When Mn(HCO3)2 (C2/c) is calculated with r²SCAN+U+rVV10, the E_f is -1.5 eV per atom.
When CeThN3 (P21/c) is calculated with GGA-PBEsol, the mass density is 9.18 g/cm³.
When Gd4IrAu3 (Im-3m) is calculated with r²SCAN, the maximum local magnetic moment is 7.14 μB, the net magnetization is 0.00 T, the absolute value of the spin polarization at EF is 0.0 % and the energy gain of the FM state over the most stable alternative spin configuration is -6 meV per magnetic atom.
We ran r²SCAN on CaPt (Pm-3m) and found that its computed electronic band gap is 0.0 eV.